Simulation summary

Compound, Space group, Case, Theory, Remark, Result
InGaZnO4, P2/m, "(F_{i}–W_{In}) defect complex, Ga and Zn ordered in rows, charge +1, spin 1/2, on the In site with 6 O at a mean 2.19 Å, about Cs symmetry, nucleus: O with 1 Zn at 2.05 Å, 1 W at 2.08 Å and 2 In at 2.13 to 2.19 Å, 2.08 Å from the atom with the most spin, mean of 2 alike", r²SCAN on HSE06 geometries, sensitive to the k-mesh; in a test radical the isotropic part was over 25% off the all-electron value, isotropic hyperfine interaction with the oxygen-17 nucleus -7.43 MHz; A_dip(¹⁷O) (A∥ = A_iso + 2A_dip) -3.57 MHz
sapphire (Al2O3), -, "Re_{Al} defect, charge +1, spin 3/2, about C3 symmetry, nucleus: O with 3 Al at 1.86 to 2.01 Å and 1 Re at 1.98 Å, 1.98 Å from the atom with the most spin, mean of 3 alike", DD-PBE0 on HSE06 geometries, -, isotropic hyperfine interaction with the oxygen-17 nucleus -1.92 MHz; A_dip(¹⁷O) (A∥ = A_iso + 2A_dip) 3.25 MHz; spin density integrated over the atom's Voronoi cell 0.126 electrons
zircon (ZrSiO4), -, "(N_{O}–N_{O}) defect complex, charge +1, spin 1/2, about C1 symmetry, nucleus: O with 1 Si at 1.62 Å and 2 Zr at 2.09 to 2.42 Å, 2.64 Å from the atom with the most spin", DD-PBE0 on HSE06 geometries, "a lower, rearranged state exists", isotropic hyperfine interaction with the oxygen-17 nucleus 0.73 MHz; A_dip(¹⁷O) (A∥ = A_iso + 2A_dip) -4.80 MHz; eQV_zz/h at the ¹⁷O nucleus -3.09 MHz; spin density integrated over the atom's Voronoi cell 0.026 electrons
HfO2, Pca21, "(N_{O}–N_{O}) defect complex, charge -1, spin 1/2, on the O site with 3 Hf at a mean 2.10 Å and the O site with 4 Hf at a mean 2.18 Å, about C1 symmetry, nucleus: O with 4 Hf at 2.12 to 2.26 Å, 2.8 Å from the atom with the most spin", HSE06 hybrid DFT, this charge is never the stable one; the electron may be partly the host's own, isotropic hyperfine interaction with the oxygen-17 nucleus -8.73 MHz; A_dip(¹⁷O) (A∥ = A_iso + 2A_dip) -4.10 MHz; eQV_zz/h at the ¹⁷O nucleus -1.18 MHz; asymmetry parameter η 0.59; spin density integrated over the atom's Voronoi cell 0.024 electrons; spin-up minus spin-down s occupation in the atom's PAW sphere 0.001 electrons
MgO, Fm-3m, "(Sc_{Mg}–B_{Mg}) defect complex, charge +1, spin 1/2, about Cs symmetry, nucleus: O with 5 Mg at 1.97 to 2.05 Å, 2.77 Å from the atom with the most spin", HSE06 hybrid DFT, -, isotropic hyperfine interaction with the oxygen-17 nucleus -40.3 MHz; A_dip(¹⁷O) (A∥ = A_iso + 2A_dip) -4.58 MHz; eQV_zz/h at the ¹⁷O nucleus 1.58 MHz; asymmetry parameter η 0.07; spin density integrated over the atom's Voronoi cell 0.041 electrons; spin-up minus spin-down s occupation in the atom's PAW sphere 0.005 electrons
baddeleyite (ZrO2), -, "(N_{O}–N_{O}) defect complex, charge +3, spin 1/2, on the O site with 3 Zr at a mean 2.09 Å and the O site with 3 Zr at a mean 2.09 Å, about C1 symmetry, nucleus: O with 4 Zr at 2.15 to 2.26 Å, 2.63 Å from the atom with the most spin", DD-PBE0 on HSE06 geometries, -, isotropic hyperfine interaction with the oxygen-17 nucleus -2.63 MHz; A_dip(¹⁷O) (A∥ = A_iso + 2A_dip) -1.22 MHz; eQV_zz/h at the ¹⁷O nucleus -0.90 MHz; spin density integrated over the atom's Voronoi cell 0.009 electrons
hafnon (HfSiO4), -, "(H_{i}–F_{O}) defect complex, charge +1, spin 1/2, about C1 symmetry, nucleus: O with 1 Si at 1.60 Å and 2 Hf at 2.20 to 2.24 Å, 2.61 Å from the atom with the most spin", HSE06 hybrid DFT, this charge is never the stable one, isotropic hyperfine interaction with the oxygen-17 nucleus -8.01 MHz; A_dip(¹⁷O) (A∥ = A_iso + 2A_dip) -3.82 MHz; eQV_zz/h at the ¹⁷O nucleus 3.42 MHz; asymmetry parameter η 0.89; spin density integrated over the atom's Voronoi cell 0.020 electrons; spin-up minus spin-down s occupation in the atom's PAW sphere 0.001 electrons
rutile SnO2, P42/mnm, "Sc on Sn's site, charge +1, spin 1, about C2v symmetry, nucleus: O with 2 Sn at 2.06 Å and 1 Sc at 2.08 Å, 2.9 Å from the atom with the most spin, mean of 2 alike", HSE06 hybrid DFT, -, isotropic hyperfine interaction with the oxygen-17 nucleus -3.94 MHz; A_dip(¹⁷O) (A∥ = A_iso + 2A_dip) -2.75 MHz; eQV_zz/h at the ¹⁷O nucleus 4.90 MHz; asymmetry parameter η 0.60; spin density integrated over the atom's Voronoi cell 0.043 electrons; spin-up minus spin-down s occupation in the atom's PAW sphere 0.001 electrons
hexagonal La2O3, P-3m1, "F on O's site next to Sr on La's site, charge +1, spin 1/2, on the O site with 6 La at a mean 2.73 Å, about C1 symmetry, nucleus: O with 4 La at 2.36 to 2.52 Å, 2.98 Å from the atom with the most spin", r²SCAN on HSE06 geometries, "a lower, rearranged state exists; in a test radical the isotropic part was over 25% off the all-electron value", isotropic hyperfine interaction with the oxygen-17 nucleus -11.1 MHz; A_dip(¹⁷O) (A∥ = A_iso + 2A_dip) -13.1 MHz
β-Ga2O3, C2/m, "Be on Ga's site next to Be on Ga's site, charge -1, spin 1/2, on the Ga site with 4 O at a mean 1.84 Å and the Ga site with 4 O at a mean 1.84 Å, about Cs symmetry, nucleus: O with 1 Be at 1.64 Å and 2 Ga at 1.90 to 1.93 Å, 2.7 Å from the atom with the most spin, mean of 2 alike", DD-PBE0 on HSE06 geometries, -, isotropic hyperfine interaction with the oxygen-17 nucleus -2.57 MHz; A_dip(¹⁷O) (A∥ = A_iso + 2A_dip) -3.81 MHz; eQV_zz/h at the ¹⁷O nucleus 4.83 MHz; spin density integrated over the atom's Voronoi cell 0.019 electrons
rutile TiO2, P42/mnm, "Tc_{Ti} defect, charge +1, spin 1, about C2 symmetry, nucleus: O with 1 Tc at 1.85 Å and 2 Ti at 2.08 Å, 1.85 Å from the atom with the most spin", DD-PBE0 on HSE06 geometries, -, isotropic hyperfine interaction with the oxygen-17 nucleus 0.62 MHz; A_dip(¹⁷O) (A∥ = A_iso + 2A_dip) -7.01 MHz; eQV_zz/h at the ¹⁷O nucleus 2.39 MHz; spin density integrated over the atom's Voronoi cell 0.065 electrons
HfZrO4, Pc, "La on Hf's site next to Ti on Hf's site, polar orthorhombic phase, Hf and Zr in alternate (001) planes, charge 0, spin 1/2, about C1 symmetry, nucleus: O with 1 Hf at 2.13 Å, 1 Ti at 2.16 Å, 1 O at 2.23 Å and 1 Zr at 2.26 Å, with the most spin", r²SCAN on HSE06 geometries, "a lower, rearranged state exists; in a test radical the isotropic part was over 25% off the all-electron value", isotropic hyperfine interaction with the oxygen-17 nucleus -90.9 MHz; A_dip(¹⁷O) (A∥ = A_iso + 2A_dip) -90.6 MHz
cubic Y2O3, Ia-3, "(F_{O}–F_{O}) defect complex, charge +1, spin 1/2, about C1 symmetry, nucleus: O with 4 Y at 2.19 to 2.33 Å, 2.19 Å from the atom with the most spin", HSE06 hybrid DFT, this charge is never the stable one, isotropic hyperfine interaction with the oxygen-17 nucleus -14.0 MHz; A_dip(¹⁷O) (A∥ = A_iso + 2A_dip) -2.22 MHz; eQV_zz/h at the ¹⁷O nucleus -0.84 MHz; asymmetry parameter η 0.51; spin density integrated over the atom's Voronoi cell 0.048 electrons; spin-up minus spin-down s occupation in the atom's PAW sphere 0.002 electrons
alpha-quartz SiO2, P3221, "C on Si's site next to interstitial Na, charge 0, spin 1/2, about C1 symmetry, nucleus: O with 1 C at 1.37 Å, 1 Si at 1.65 Å and 1 Na at 2.77 Å, 1.37 Å from the atom with the most spin", PBEsol on HSE06 geometries, -, isotropic hyperfine interaction with the oxygen-17 nucleus -4.05 MHz; A_dip(¹⁷O) (A∥ = A_iso + 2A_dip) -15.9 MHz; eQV_zz/h at the ¹⁷O nucleus -8.64 MHz; spin density integrated over the atom's Voronoi cell 0.089 electrons
bixbyite In2O3, Ia-3, "(Ga_{In}–Al_{In}) defect complex, charge +1, spin 1/2, on the In site with 6 O at a mean 2.18 Å and the In site with 6 O at a mean 2.19 Å, about C1 symmetry, nucleus: O with 1 Al at 1.96 Å and 2 In at 2.22 to 2.35 Å, with the most spin", HSE06 hybrid DFT, -, isotropic hyperfine interaction with the oxygen-17 nucleus -48.9 MHz; A_dip(¹⁷O) (A∥ = A_iso + 2A_dip) -122 MHz; eQV_zz/h at the ¹⁷O nucleus -12.9 MHz; asymmetry parameter η 0.13; spin density integrated over the atom's Voronoi cell 0.807 electrons; spin-up minus spin-down s occupation in the atom's PAW sphere 0.012 electrons
wurtzite ZnO, -, "(Vac_{O}–S_{O}) defect complex, charge +1, spin 1/2, about Cs symmetry, nucleus: O with 4 Zn at 1.94 to 1.99 Å, 4.73 Å from the atom with the most spin, mean of 2 alike", PBEsol on HSE06 geometries, this charge is never the stable one, isotropic hyperfine interaction with the oxygen-17 nucleus -13.2 MHz; A_dip(¹⁷O) (A∥ = A_iso + 2A_dip) -3.21 MHz; eQV_zz/h at the ¹⁷O nucleus -0.83 MHz; spin density integrated over the atom's Voronoi cell 0.022 electrons